Simulation summary

DFT-PBE gives Tl4In4I3ClBr4 (I4mm) (remark: doubtful: the cell and its end members may not have kept one structure) a ΔE_mix vs. P4mm TlInClBr and P4mm TlInIBr of 4.070 meV per atom.